DFT results

We ran HSEsol on a neutral Ge-site vacancy (V$_{\mathrm{Ge}}$) (site 1 of 3) in InPt$_3$La$_2$Ge$_4$ (P$\bar{4}$m2) (simulation box of 30 atoms) and found that its near-Fermi-level density of states (DOS, window half-width ≈ 0.4 eV) is 0.299 states/eV per atom.